- AsTe2 (20-1) surface [C2/m]: r2SCAN+D4 specific surface energy 0.17 J/m2
- silicon(IV) selenide (SiSe2) [P2_1/c], (100) surface plane: the study of adsorption in HSE06+D4 (starting from r2SCAN+rVV10's structures) energy of adsorption of CO from the D4-corrected HSE06 hybrid functional -0.18 eV
- Ag3AsS4 [Pmn21], (120) surface: r2SCAN (remark: perhaps lowered by a distortion) specific surface energy 0.18 J/m2
- Mg3ZnTe4 [P-43m], Ag_Zn center: the study of a defect (r2SCAN+rVV10, against HSE06's band edges, with one trapped carrier's self-interaction removed) defect formation energy for a midgap Fermi level, minimized over the allowed atomic chemical potentials 0.17 eV
- TaNbO4 [I4_1]: r2SCAN formation energy from the elements -2.84 eV per atom
- GdCrTeO6 [P-31c]: r2SCAN formation energy from the elements -2.34 eV per atom
- Y36CrMo5O72 [P-1]: r2SCAN volume per atom 13.4 Å³ per atom
- VCr2C2 [Cmcm]: PBEsol shear modulus G 119 GPa, modulus of elasticity 318 GPa
- Hg2In2Te (01-12) surface [R-3m]: r2SCAN+rVV10 electron work function 4.15 eV
- Sr3GeO5 [P4/ncc]: r2SCAN single-particle level of the hole polaron measured from the VBM 1.94 eV, self-trapped hole (STH) binding energy 0.84 eV, O-centered hole polaron level depth 1.94 eV
- Ag2CuSbS4 [I-4], elements: metals: HSE06 minimum site-exchange energy of two unlike atoms 0.15 eV
- YNiZn [Pnma], (100) surface, no spin: r2SCAN specific surface energy 1.49 J/m2